DFT results

amorphous SiO₂ with 4.1×10¹⁴ OH/cm², reaction APTES → C9H22NO3Si* + H* (by N-H scission, opening one of the surface's Si-O bonds; APTES = (3-aminopropyl)triethoxysilane), surface cell area 1.45 nm², p = 10 Pa
functional: transition-state theory on HSE06-D3(BJ)//r²SCAN+rVV10
remark: r2SCAN+rVV10 missed its lab check on sticking probabilities; a lower path may exist; one patch of a glass that a learned potential made; the slab has a lower form; with estimated vibrations
log k (base 10, k in s⁻¹) for the surface reaction from the adsorbed state at 250 °C: 1.2

clean W(110), reaction Mo(NtBu)2(NMe2)2 → Mo(NtBu)(NMe2)2* + NtBu* (Mo(NtBu)2(NMe2)2 = bis(tert-butylimido)bis(dimethylamido)molybdenum) at a full inhibitor layer of acetic acid (bound by AcOH → C2H3O2* + ½ H2; 7.4 per nm²), surface cell area 1.48 nm², p = 10 Pa
functional: transition-state theory on rev-vdW-DF2//r²SCAN+rVV10
remark: not checked against measurements; a surface atom is drawn up, over an unknown barrier; from a constrained structure, not a true saddle; with estimated vibrations
log k (base 10, k in s⁻¹) for the surface reaction from the adsorbed state at 250 °C: -70.2

clean Mo(110), reaction SiH2(NEt2)2 → C8H21N2Si* + H* (by C-H scission; SiH2(NEt2)2 = bis(diethylamino)silane) at a full inhibitor layer of aniline (bound by aniline → C6H6N* + ½ H2; 2.6 per nm²), surface cell area 1.54 nm², p = 10 Pa
functional: transition-state theory on optB88-vdW//r²SCAN+rVV10
remark: not checked against measurements; with estimated vibrations
log k (base 10, k in s⁻¹) for the surface reaction from the adsorbed state at 250 °C: -13.9

amorphous Si3N4 with 4.3 NH2 and 4.3 NH per nm², reaction [C2H3O2]* + Hf(OiPr)4 → OiPr* + [C2H3O2]Hf(OiPr)3 (Hf(OiPr)4 = tetraisopropoxohafnium) at a full inhibitor layer of acetic acid (bound by AcOH + NH2* → C2H3O2* + NH3; 4.3 per nm²), 1.16 nm² cell, gas at 10 Pa
functional: transition-state theory on rev-vdW-DF2//r²SCAN+rVV10
remark: not checked against measurements; crowded by its periodic images; its edge-sharing tetrahedra may be unusually reactive; one patch of a glass that a learned potential made; the slab has a lower form; with estimated vibrations
log k (base 10, k in s⁻¹) for the surface reaction from the adsorbed state at 250 °C: -12.2

amorphous Al₂O₃ with 7.2×10¹⁴ OH/cm², reaction O-H* + Mo(MeCp)(CO)2(NO) → O-Mo(CO)2(NO)* + MeCpH (Mo(MeCp)(CO)2(NO) = dicarbonyl(methylcyclopentadienyl)(nitrosyl)molybdenum) at a full inhibitor layer of (dimethylamino)trimethylsilane (bound by SiMe3(NMe2) + H* → SiC3H9* + C2H7N; 2.7 per nm²), less one molecule per cell,, surface cell area 1.11 nm², p = 10 Pa
functional: transition-state theory on ωB97M-V//r²SCAN+rVV10
remark: not checked against measurements; an unconfirmed saddle; one patch of a glass that a learned potential made; the slab has a lower form; with estimated vibrations
log k (base 10, k in s⁻¹) for the surface reaction from the adsorbed state at 250 °C: -6.7

amorphous HfO₂ with 6.7×10¹⁴ OH/cm², reaction [C4H12NSi]* + Ru(tmm)(CO)3 → [C4H12NSi]Ru(tmm)(CO)2* + CO (Ru(tmm)(CO)3 = tricarbonyl(trimethylenemethane)ruthenium) at a full inhibitor layer of bis(dimethylamino)dimethylsilane (bound by SiMe2(NMe2)2 + H* → SiC4H12N* + C2H7N; 1.7 per nm²), less one molecule per cell,, surface cell area 1.19 nm², p = 10 Pa
functional: transition-state theory on HSE06-D3(BJ)//r²SCAN+rVV10
remark: not checked against measurements; an unconfirmed saddle; one patch of a glass that a learned potential made; with estimated vibrations
log k (base 10, k in s⁻¹) for the surface reaction from the adsorbed state at 250 °C: -12.9

clean Cu(111), reaction [C4H9S]* + RuCp2 → C5H5* + [C4H9S]Ru(C5H5) (RuCp2 = bis(cyclopentadienyl)ruthenium) at a full inhibitor layer of butanethiol (bound by BuSH → C4H9S* + ½ H2; 6.1 per nm²), surface cell area 1.48 nm², p = 10 Pa
functional: transition-state theory on rev-vdW-DF2//r²SCAN+rVV10
remark: not checked against measurements; a surface atom is drawn up, over an unknown barrier; an inhibitor lifts off the surface, over an unknown barrier; from a constrained structure, not a true saddle; its electronic state is in doubt; with estimated vibrations
log k (base 10, k in s⁻¹) for the surface reaction from the adsorbed state at 250 °C: -36.9

clean Ru(0001), reaction Hf(NMe2)4 → Hf(NMe2)3* + NMe2* (Hf(NMe2)4 = tetrakis(dimethylamido)hafnium) at a full inhibitor layer of methanethiol (bound by MeSH → CH3S* + ½ H2; 6.3 per nm²), surface cell area 1.57 nm², p = 10 Pa
functional: transition-state theory on optB88-vdW//r²SCAN+rVV10
remark: not checked against measurements; an unconfirmed saddle; the inhibitors move aside, over an unknown barrier; with estimated vibrations
log k (base 10, k in s⁻¹) for the surface reaction from the adsorbed state at 250 °C: -14.0

bare TiN(100) slab, reaction Hf(MeCp)2Me(OMe) → C14H19HfO* + H* (by C-H scission, with the H going to the surface's N; Hf(MeCp)2Me(OMe) = methoxo(methyl)bis(methylcyclopentadienyl)hafnium), surface cell area 1.16 nm², p = 10 Pa
functional: transition-state theory on optB88-vdW//r²SCAN+rVV10
remark: r2SCAN+rVV10 missed its lab check on sticking probabilities; with estimated vibrations
log k (base 10, k in s⁻¹) for the surface reaction from the adsorbed state at 250 °C: 2.4